DFT results

LiLaGe$_{2}$(001) slab (space group Pnma), 10.8 Å thick layer; PBEsol; density of states within about 0.2 eV of the Fermi energy: 0.276 states/eV per atom
Y$_{2}$PtTe(11$\bar{2}$0) slab (space group R3m), 12.4 Å thick layer; r2SCAN; density of states within about 0.2 eV of the Fermi energy: 0.335 states/eV per atom
Sc$_{3}$SeS$_{2}$ (space group Immm), neutral Sc-site vacancy (V$_\text{Sc}$) (site 2 of 2), 30-atom supercell, referenced to the pure elements; MACE-MPA-0 (machine-learned potential); ΔE$_{f}$: 0.87 eV
FrMnSb (space group P4/nmm), P dopant on a Sb site (P$_\text{Sb}$), site fraction 1/8; r2SCAN+rVV10; theoretical max. energy gap near E$_{F}$: 0.961 eV; theoretical HOMO-LUMO gap: 0.961 eV
AgHS(110) slab (space group Ama2), 10.8 Å thick layer; PBEsol; valence band maximum below the vacuum level: 5.24 eV
Mg$_{9}$InSn$_{2}$ (space group P4/mmm), Pb dopant on an In site (Pb$_\text{In}$), site fraction 1/4; LDA (remark: doubtful: it includes the strain energy of another functional's geometry); ΔE$_{sub}$: 0.13 eV
Ga$_{2}$S$_{2}$Te (space group I4$_{1}$md), Fe dopant on a Ga site (Fe$_\text{Ga}$), site fraction 1/16; PBEsol; ΔE$_{sub}$: 1.74 eV
CuTeSe (space group P2$_{1}$3); vdW-DF; density of states within about 0.4 eV of the Fermi energy: 0.688 states/eV per atom
ScAl$_{5}$N$_{6}$ (space group P3m1), neutral Al-site vacancy (V$_\text{Al}$) (site 4 of 5), 48-atom supercell, referenced to the pure elements; HSE06; ΔE$_{f}$: 9.31 eV
RuCo$_{2}$PtAl$_{4}$, (11$\bar{2}$0)-oriented film, ≈8-Å-thick layer, film plane {110} in the underlying cubic frame, outermost Al exchanged for Ga; PBEsol; mean NN distance: 2.472 angstrom; out-of-plane distance between the outermost atoms: 6.617 angstrom; distance from a substituted site to the nearest host atom in the film: 2.495 angstrom
AgCd$_{2}$AlO$_{4}$(100) slab (space group I$\bar{4}$2m), 10.1 Å thick layer; r2SCAN+rVV10; conduction band minimum below the vacuum level: 5.98 eV
Pb2HfRuO6 (space group I4/m); PBEsol; formation energy from the elements: -1.79 eV per atom
ordered Ta$_{0.5}$Nb$_{0.5}$Mo (space group P4/mmm); HSE06; density of states within about 0.2 eV of the Fermi energy: 0.536 states/eV per atom; average v$_{F}$: 8.214 10⁵ m/s
WIr$_{2}$Al$_{8}$ (space group Immm); PBEsol; formation energy from the elements: -0.50 eV per atom
BaRh$_{2}$Zn(11$\bar{2}$0) slab (space group R$\bar{3}$m), 6.6 Å thick layer; PBEsol; work function Φ: 3.51 eV
ScCu3Ga2 (space group P63/mmc), (10-10) surface, 3.6 Å film; HISS (remark: doubtful); density of states within about 0.2 eV of the Fermi energy: 0.441 states/eV per atom